First-principles data

Q: What does r2SCAN meta-GGA give for In2GaAlN4 (Cm)?
A: The calculated band gap is 1.12 eV.

Task: estimate the SevenNet-l3i5 (machine-learned potential) result for orthorhombic La1 N1 O2 Zr1 (No. 51).
Answer: volume 14.8 Å³/atom

Task: estimate the r2SCAN meta-GGA result for orthorhombic ordered In0.5Ga0.5P (No. 31) (-2.25% biaxial strain in the (001) plane).
Answer: static ε_r 12.0

Task: estimate the DFT-LDA result for rhombohedral As2 Cd1 Sn2 (No. 166).
Answer: calculated band gap 0.00 eV